{"formula": "Tl4SiS4", "sg": "Cc", "case": "Hg substituting for Tl (site 1 of 4), 1 in 16", "xc": "HSE06 hybrid DFT", "lattice parameter along the a axis [angstrom]": 12.96, "cell parameter along the b axis [angstrom]": 11.60, "unit cell dimension c [angstrom]": 7.807, "average distance from the dopant site to its 9 nearest neighbors [angstrom]": 3.353, "relative change in volume per atom [%]": -0.672}
{"formula": "NaAgIn2Te4", "sg": "I-4", "xc": "TM", "calculated largest energy gap near the Fermi level [eV]": 0.871, "calculated gap between the highest occupied and lowest unoccupied levels [eV]": 0.871}
{"formula": "(110)-oriented Ba3O surface", "sg": "Cmme", "case": "12.0 Å film", "xc": "DFT-LDA", "mean density of states in a window of roughly ±0.2 eV centred on EF [states/eV per atom]": 1.201}
{"formula": "(100)-oriented ZnAlNO surface", "sg": "Pca21", "case": "13.7 Å film", "xc": "r2SCAN meta-GGA", "γ_surf [J m-2]": 1.74}
{"formula": "LaVNiP2", "sg": "I-4m2", "case": "(100) surface, 5.7 Å film", "xc": "r2SCAN+rVV10", "work function φ [eV]": 3.90}
{"formula": "PbO", "sg": "I4/m", "case": "neutral Pb interstitial, 24-atom cell, Pb-rich", "xc": "rev-vdW-DF2", "formation energy E_f [eV]": 1.41}
{"formula": "Y5SiSe5", "sg": "P-1", "case": "neutral interstitial Se, 33-atom cell", "xc": "HSE06 hybrid DFT", "mean density of states in a window of roughly ±0.4 eV centred on EF [states/eV per atom]": 0.208}
{"formula": "(110)-oriented Ag4TeSe5 surface", "sg": "I4/m", "case": "18.5 Å film", "xc": "rMS-RPBEl", "work function φ [eV]": 4.67}
{"formula": "Rb2Ni3S4", "sg": "Fmmm", "case": "neutral S antisite on the Ni site (site 2 of 2), 36-atom cell", "xc": "HSEsol", "calculated largest energy gap near the Fermi level [eV]": 2.199, "calculated gap between the highest occupied and lowest unoccupied levels [eV]": 2.199}
{"formula": "La7Ir2Te2", "sg": "Imm2", "case": "neutral La vacancy (site 1 of 4), 33-atom cell", "xc": "mBEEF", "mean density of states in a window of roughly ±0.4 eV centred on EF [states/eV per atom]": 0.973}
{"formula": "K5PdO2I", "sg": "P4/mmm", "case": "Ca incorporated on the K sublattice (14-fold site), 1 in 20", "xc": "MS1", "remark": "doubtful: it includes the strain energy of another functional's geometry", "substitution energy [eV]": -0.21}
{"formula": "Ca5Sn3H", "sg": "Fmmm", "case": "neutral H monovacancy, 36-atom cell, from the pure elements", "xc": "PET-OMAD-S (machine-learned potential)", "formation energy E_f [eV]": 0.77}